Calculated properties

| Compound | Symmetry | System | Functional | Remark | Result |
|---|---|---|---|---|---|
| PdAu6 (11-23) surface | R-3m, #166 | - | r²SCAN | - | workfunction 5.0 eV |
| ordered MgTe0.75Se0.25 | Pmm2, #25 | - | derived from HSE06, and from the study of doping limits (r²SCAN+rVV10, against HSE06's band edges) | - | Fermi energy range ΔEF between the two doping limits 3.06 eV |
| Bi24VSb7Te48 | P1, #1 | - | r²SCAN+rVV10 | - | formation enthalpy -0.2 eV per atom |
| Gd11Ni4In9 | Cmmm, #65 | - | r²SCAN | - | shear modulus G 34 GPa; Young's modulus 88 GPa |
| Mg3Nb2O8 | C2/c, #15 | - | HSE | - | calculated band gap 5.4 eV |
| UV2Al20 | Fd-3m | - | r²SCAN | the magnetic order is undecided | net magnetization 0.0 μB/atom |
| Ba2In7Ge | P-4m2 | (112) surface | r²SCAN | on (112), O next to Ba and In, H to Ba and Ge | H2O dissociation barrier relative to the adsorbed molecule at the r2SCAN level 0.81 eV; r2SCAN H2O(g) dissociative chemisorption barrier 0.15 eV; H2O dissociation TS energy (r2SCAN) 0.152 eV |
| CdAlSbTe | Pmn21 | - | r²SCAN | - | calculated band gap 1.5 eV |
| orthorhombic As2O5 | - | - | the study of doping limits (r²SCAN, against HSE06's band edges) | - | n-type pinning energy below the CBM -1.05 eV; Fermi-level limit for hole doping, measured upward from the top of the valence band 1.46 eV |
| Sr23BeHf4O32 | Cm | - | GGA-PBEsol | - | calculated band gap 3.6 eV |
| LaPt5Ge2 (112) surface | I4/mmm, #139 | - | r²SCAN | - | specific surface energy 0.4 J/m2 |
| RaCaO2 | Pnma, #62 | - | r²SCAN for the defects, against the other code's G0W0 band edges | - | p-type Fermi-level pinning energy relative to the G₀W₀ valence band maximum 0.77 eV; n-type dopability limit EC − EF (EC from one-shot GW) -0.07 eV |